Calculated properties

## Mg3N2 (R-3c)
DFT (LDA) results
average volume per atom: 12 Å3/atom